According to r²SCAN+rVV10//rev-vdW-DF2, the reaction IrCl3* + Si* → IrCl2* + SiCl* on Si-terminated IrSi(011) (axes b < a < c) precovered with 7.6 Si per nm² (1.57 nm² of surface per periodic cell) (remark: the same calculation in rev-vdW-DF2 missed its lab check on clean surfaces' barriers; the surface itself rearranges; the clean surface was searched harder than the layer; the clean surface's value is doubtful) has an energy of the transition state less that on the clean surface, both relative to the gas of -1.06 eV.
At the DD-r²SCAN + one-dimensional multiphonon theory with HSE06 coupling level, substitutional Cr on the Al site (Cr_{Al}) in AlAs (net spin moment: 2 μB for charge +1, 3 μB for charge 0) (remark: may be a broken-symmetry spin state; from an extrapolated curve; such values missed their lab check badly, and real capture can be far faster) shows a direct multiphonon capture cross-section at 300 K (hole capture at charge 0) of 5.9e-16 cm².
According to DFT (r2SCAN), P on C's site at the C core of the basal 30° Shockley partial in SiC [P63mc] (4H polytype, Burgers vector 1/3⟨1-100⟩, line along ⟨11-20⟩, glide plane (0001), core structure: glide set, with its core atoms paired along the line, one defect per 12.3 Å of line) has a distance from P to its nearest atom (at the core, charge +1) of 1.87 Å, a Löwdin charge of P (at the core, charge +1) of 0.27 e, a distance of its best site from the core's centre (charge +1) of 0.5 Å and an excess Voronoi volume of its best site in the clean core (charge +1) of -3.6 %.
According to HISS, antisite N on the O sublattice (N_{O}) in Si2N2O [Cmc2_1] (N↑ − N↓ equivalent to 2 μB at q = +1 and 1 μB at q = 0, higher-lying local minimum at q = 0) has a mass-weighted displacement ΔQ between the charge states (+1/0) of 1.68 amu^½ Å and a largest displacement of an atom between the charge states (+1/0) of 0.26 Å.
At the DFT (r2SCAN) level, an O atom (bonded to 2 In and 1 Ga; 3.01 Å from the defect) at interstitial H (charge -1; as H on metal; nearest metals In at 1.9 Å, In at 1.9 Å, Ga at 2.6 Å, In at 3.2 Å and Ga at 3.3 Å) in non-crystalline In-Ga oxide of metal composition In:Ga = 2:1 (remark: not checked against measurements; a learned potential made the glass; usually not the lowest form at this charge; includes a lasting rearrangement of the glass; without the cell's charged background, about 0.2 eV higher per unit of positive charge; with the core hole its sign may differ) shows an initial-state O 1s binding-energy shift (relative to its element's mean in the defect-free film) of -0.40 eV and an initial-state O 1s binding-energy shift (relative to the same atom without the defect) of -0.14 eV.
At the PBEsol on HSE06 geometries level, interstitial H (charge -1; 1.0 Å into the amorphous SiO2 from the interface; nearest its centre are H at 0.0 Å, Si at 1.5 Å and O at 2.5 Å) in a stack of SiO2 on strained Si0.5Ge0.5(001) lattice-matched in plane to Si (remark: atoms' shifts narrowly missed their lab check; one small model of the interface; the alloy is an ordered stand-in; includes a wider rearrangement of the stack; atoms move off their sites) shows an initial-state Si 2p binding-energy shift caused by the defect (one atom 1.5 Å from the defect's centre) of -0.62 eV, an initial-state O 1s binding-energy shift caused by the defect (one atom 2.5 Å from the defect's centre, the lower in value of 2 sorts there) of -0.36 eV, an initial-state O 1s binding-energy shift caused by the defect (one atom 2.5 Å from the defect's centre, the higher in value of 2 sorts there) of -0.29 eV, an initial-state O 1s binding-energy shift caused by the defect (one atom 2.6 Å from the defect's centre) of -0.23 eV, an initial-state O 1s binding-energy shift caused by the defect (one atom 2.9 Å from the defect's centre) of -0.13 eV and an initial-state Si 2p binding-energy shift caused by the defect (one atom 3.0 Å from the defect's centre) of -0.45 eV.
At the LC-ωPBE-D3(BJ)/SMD//B3LYP-D4 level, Si–C bond cleavage in the low-k organosilicate cluster model Si(OH)2F–CH3 by OH⁻ with N(CH3)4⁺ in aqueous solution (1 M pre-complexed etchant, +3 explicit H2O, associative route) (remark: this method missed its lab check) shows a Gibbs energy of the reactant complex relative to the separated reactants (25 °C) of -20.1 kJ/mol, a Gibbs energy of the first transition state relative to the separated reactants (Si-O forms, 25 °C) of 38.9 kJ/mol, a Gibbs energy of the intermediate relative to the separated reactants (adduct, 25 °C) of 5.6 kJ/mol, a Gibbs energy of the second transition state relative to the separated reactants (Si-C breaks and H transfer, 25 °C) of 117.9 kJ/mol and a Gibbs energy of the product complex relative to the separated reactants (25 °C) of -103.0 kJ/mol.
At the r²SCAN+rVV10 level, V_O near the interface of amorphous HfO2 deposited on monolayer WS2 (1.6 Å into the amorphous HfO2 from interface 2, total charge +1, reaction: H in the O vacancy → the vacancy + H on a nearby anion) (remark: one path at one site in one model; may include a change elsewhere in the stack; only H's modes are counted; not checked against measurements) shows a zero-point correction to the forward barrier (with hydrogen) of -0.060 eV, a zero-point correction to the forward barrier (with deuterium) of -0.042 eV, a zero-point correction to the reverse barrier (with hydrogen) of -0.174 eV, a zero-point correction to the reverse barrier (with deuterium) of -0.123 eV, a zero-point correction to the reaction energy (with hydrogen) of 0.114 eV and a zero-point correction to the reaction energy (with deuterium) of 0.081 eV.
According to RPBE on rescaled r²SCAN geometries, a freestanding 2.92-nm-thick (111)-oriented thin film of TaN [Fm-3m] (atomic layers: 23, termination: Ta on both faces) (remark: not checked against measurements) has an excess energy over the bulk crystal (0 K, surplus atoms referred to Ta metal) of 0.103 eV/atom and an excess energy per nominal surface area (0 K, surplus atoms referred to Ta metal) of 2.23 J/m².
At the DFT (r2SCAN) level, Ga at a Σ = 13 (510)[001] symmetric tilt GB in body-centred cubic Mo (solute swapped for a Mo atom 2.2 Å from the plane of the boundary, one per 0.76 nm² of boundary area) (remark: this method missed its lab check) shows a segregation energy from a substitutional site in bulk Mo (negative if bound) of -0.35 eV.
At the r²SCAN+rVV10 on rescaled rev-vdW-DF2 geometries level, a single S_Si substitution 0.3 Å below the Si-terminated (021) surface of C49-TiSi2 (a < c < b setting, S displaced off-site) (remark: the same calculation in rev-vdW-DF2 missed its lab check on pure metals; the real surface would probably be partly covered by its own adatoms) shows a substitution energy (S taken from gaseous H2S minus H2, Si returned to solid Si) of -1.66 eV and a segregation energy (from the like site 5.1 Å deep, negative if this site is favored) of -2.19 eV.
At the ωB97M-V/SMD//B3LYP-D4 level, TS2, H3O⁺-mediated aqueous hydrolysis of Si-N in the cluster SiF3-N(SiH3)2 (silicon nitride model) (1 further explicit water, etchant at 1 mol/L, associative path; at this point: H transfer) shows a Si-N Wiberg bond order (bond to the leaving group) of 0.68, an intrinsic atomic orbital charge on the central Si of 2.01 e and an intrinsic atomic orbital charge on the leaving N of -1.25 e.
According to DFT (r2SCAN), interstitial H in amorphous SnO2 (charge -1, as a hydroxyl whose O is bonded to Sn at 2.00 Å, Sn at 2.06 Å, with the next O 1.42 Å from H) (remark: a learned potential made the glass; this method's wavenumbers just missed their lab check) has a harmonic O-H stretch wavenumber of 2382 cm-1, a O-H bond length of 1.034 Å and a Bader charge of H of 0.65 e.
According to r²SCAN+rVV10, the band of the O-H stretch of hydrogen-bonded OH bonded to two Zn (one mode per cell) at the reacting site after the step O-H* + WF6 → O-WF5* + HF on amorphous InGaZnO4 with 6.9 OH per nm² (1.2 nm² cell) (remark: one small patch, and a learned potential made the glass; the product may have lower forms) has a mean length of the stretching bonds of 0.967 Å, a Cartesian force constant between the bond's two atoms (along the bond) of 47.2 eV/Å² and a hydrogen-bond length from H to F of 1.93 Å.
At the r²SCAN on r²SCAN+rVV10 geometries level, a surface N atom (bonded to 2 Si, and to C of the adsorbate; 0.3 Å below the adsorbate-free surface's top heavy atom) beside intact adsorbed Ru(EtCp)2 on pristine β-Si3N4(0001) (θ = 0.67 nm⁻²) (remark: the surface is metastable, as it has a lower form; partly dissociated, with a bond stretched by over 18%) shows a Bader charge of N (ground state) of -1.91 e and a Bader charge of N (with the core hole, counting its charge) of -1.53 e.
At the PBEsol on HSE06 geometries level, a La–La defect pair (La_{Al}–La_{Al}) in alpha-Al2O3 (charge -1, spin 1/2, about C1 symmetry, nucleus: Al with 6 O at 1.79 to 2.08 Å, 2.98 Å from the atom with the most spin) (remark: the isotropic part lacks core polarization) shows an isotropic ²⁷Al hyperfine coupling a of 54.9 MHz and an axial ²⁷Al hyperfine coupling b (A∥ = a + 2b) of 2.88 MHz.
According to r²SCAN on r²SCAN+rVV10 geometries, the reaction Si-O + HCl → Si-Cl + H-O of one molecule with one Si-O bond in borosilicate glass with four B to 15 Si (modelled as Si30B8O72) (at one 1.63 Å bond picked for a low product, with the attacked Si bonded to 4 O, and the leaving O to 1 B and 1 Si at an angle of 137° to the bond) (remark: not checked against measurements; the glass is a bond-switching model) has an energy of the molecule beside the bond before it reacts (relative to the free gas and the empty glass) of 0.92 eV.
According to LAK on r²SCAN geometries, an O atom (bonded to 1 In and 3 Zn; to 1 In and 2 Zn without the defect; 2.97 Å from the defect) at interstitial H (charge -1; as a hydroxyl; nearest metals Ga at 2.4 Å, Ga at 2.7 Å, Ga at 2.7 Å, In at 2.7 Å and In at 2.8 Å) in amorphous multicomponent oxide with In, Ga and Zn cations in a mole ratio of 1:3:2 (remark: such values missed their lab check; a learned potential made the glass; metals trap two of the electrons, and in HSE06 such forms are almost never as stable as charge +1) has a quadrupole coupling C_Q of ¹⁷O of -2.41 MHz.
At the LAK on r²SCAN geometries level, an In atom (bonded to 5 O; 3.83 Å from the defect) at an O vacancy with one H 3.6 Å away (charge -1; as H on metal; the missing O was bonded to 2 In and 2 Zn; the metals nearest to the vacant site are In at 1.8 Å, In at 2.1 Å, Zn at 2.3 Å, Zn at 2.4 Å and In at 3.5 Å) in amorphous multicomponent oxide with In, Ga and Zn cations in a mole ratio of 1:1:4 (remark: such values missed their lab check, which had only other elements; a learned potential made the glass; it may ionize in a larger cell; metals trap two of the electrons, and in HSE06 such forms are almost never as stable as charge +1) shows a quadrupole coupling C_Q of ¹¹⁵In of -198 MHz.
At the DFT (r2SCAN) level, an O atom (neighbours Zn at 2.02 Å (which has 3 O), Zn at 2.11 Å (4 O), In at 2.20 Å (5 O), In at 2.22 Å (5 O); 3.0 Å from the defect) at an O vacancy holding one H (charge +1; as H on metal; the missing O was bonded to 4 Zn; nearest metals Zn at 1.9 Å, Zn at 2.0 Å, Zn at 2.2 Å, Zn at 2.3 Å and Zn at 2.7 Å) in non-crystalline In-Zn oxide of metal composition In:Zn = 1:5 (remark: not checked against measurements; a learned potential made the glass; without the cell's charged background, about 0.2 eV higher per unit of positive charge; with the core hole its sign may differ) shows an initial-state O 1s binding-energy shift (relative to its element's mean in the defect-free film) of 0.33 eV and an initial-state O 1s binding-energy shift (relative to the same atom without the defect) of 0.42 eV.
At the DD-r²SCAN level, substitutional Be on the Zr site (Be_{Zr}) in monoclinic ZrO2 [P2_1/c] (N↑ − N↓ equivalent to 0 μB at q = 0 and 1 μB at q = -1, higher-lying local minimum at q = 0) (remark: it has rearranged away from the named sites; the same atoms are lower as another defect; a lower electronic state was found; one charge is never the lowest (negative U); the host also self-traps holes; from an extrapolated curve; such barriers missed their lab check, and real ones can be far lower) shows a Marcus capture barrier (hole capture at charge -1) of 0.26 eV.
According to RPBE//r²SCAN+rVV10, the etch reaction CrF3(s) + Hacac(g) → CrF2(acac)(g) + HF(g) of crystalline CrF3 [R-3c] (remark: only r2SCAN+rVV10 has a lab check's verdict) has an overall reaction energy per atom removed of 1.31 eV.
At the r²SCAN on r²SCAN+rVV10 geometries level, a surface Zn atom (bonded to 3 O, and to I of the adsorbate; 1.4 Å below the adsorbate-free surface's top heavy atom) beside the adsorbed product of the step O-H* + SnI4 → O-SnI3* + HI on hydroxyl-covered wurtzite-type ZnO(0001) bearing 5.6 bridge-bonded OH groups per square nanometer (θ = 0.92 nm⁻²) (remark: the slab has an unscreened polarization field; the product may have lower forms) shows a Bader charge of Zn (ground state) of 1.19 e and a Bader charge of Zn (with the core hole, counting its charge) of 1.73 e.
At the level of a mean-field microkinetic model on r²SCAN+rVV10//rev-vdW-DF2 (worse than guessing on published processes), thermal ALD of Pt on Pt(111) from Pt(CH2CHCH2)2, then CH3CH2I, then H2 (doses: 10 Pa for 2 s then 100 Pa for 10 s then 100 Pa for 10 s, with 5 s purges) (remark: this model missed its lab check; the precursor already loosens a ligand as it lands; the model has no sink for the precursor's carbon, so any that stays limits growth; the window has gaps) shows a lowest temperature of the ALD window (scanned from 50 to 400 °C) of 50 °C.